Within r²SCAN + spin-orbit coupling, L12 Mn3Ge (space group Pm-3m, cubic) is found to have an orbital moment per Mn atom (M ∥ c) of 0.011 μB and a manganese orbital moment m_orb for S ∥ a of 0.009 μB.